Computed values

* CaPtCd<sub>2</sub> (Pnma, #62): r2SCAN meta-GGA principal EFG component V<sub>zz</sub> at the Pt site 19.3 ×10²¹ V/m², quadrupole asymmetry parameter for platinum 0.26
* ordered Bi<sub>2</sub>Se<sub>1.5</sub>S<sub>1.5</sub> (Pmc2<sub>1</sub>, #26), valence-band holes: r2SCAN + spin-orbit coupling (remark: The undoped crystal's own electrons and holes change the coefficient by 10 μV/K or more up to 10¹⁹ per cm³ at 900 K, and the second set's often at heavier doping and lower temperature too. Those values hang on the gap, and on giving electrons and holes the same relaxation time. r2SCAN usually makes a gap too narrow. HSE06 gives these bands a gap of 1.11 eV) Seebeck coefficient at room temperature and a carrier concentration of 1e+21 cm⁻³ 51 uV/K
* ordered Hf<sub>0.2</sub>Zr<sub>0.8</sub>Co (P4/mmm, #123): r2SCAN + spin-orbit coupling μ<sub>orb</sub> of Hf (spins ∥ c) -0.020 Bohr magnetons, hafnium orbital moment m<sub>orb</sub> for S ∥ a -0.014 Bohr magnetons
* K<sub>2</sub>AuCl<sub>4</sub> (P4/mmm, #123): r2SCAN+rVV10 principal EFG component V<sub>zz</sub> at the Au site 23.4 ×10²¹ V/m², quadrupole asymmetry parameter for gold 0.00
* Fe<sub>2</sub>Co<sub>5</sub>Si (Pbam, #55): r2SCAN + spin-orbit coupling m<sub>orb</sub>(Fe) for M ∥ b 0.049 Bohr magnetons, m<sub>orb</sub>(Si) for M ∥ b -0.002 Bohr magnetons, μ<sub>orb</sub> of Fe (spins ∥ c) 0.046 Bohr magnetons, μ<sub>orb</sub> of Si (spins ∥ c) -0.002 Bohr magnetons
* Sn<sub>2</sub>Sb<sub>2</sub>Te<sub>4</sub>S (P-3m1, #164), valence-band holes: HSE06 + spin-orbit coupling peak thermoelectric power factor per relaxation time at room temperature 19 ×10¹⁰ W/(m K² s), peak thermoelectric power factor per relaxation time at 600 K 55 ×10¹⁰ W/(m K² s), peak thermoelectric power factor per relaxation time at 900 K 81 ×10¹⁰ W/(m K² s)
* orthorhombic Sc<sub>2</sub>Mo<sub>3</sub>O<sub>12</sub>, native scandium interstitial: r2SCAN with HSE06 band edges (remark: further charges may be stable) trap depth E<sub>c</sub> − E<sub>t</sub> (0/+) 0.49 eV
* KNiCoF<sub>6</sub> (C2, #5): r2SCAN+U shifted to the HSE06 gap long-wavelength limit of the optical refractive index n<sub>∞</sub> 1.50, ε<sub>inf</sub> 2.25, 589 nm refractive index 1.53, optical birefringence (λ → ∞) 0.052, birefringence (λ = 589 nm) 0.068, Abbe's number 17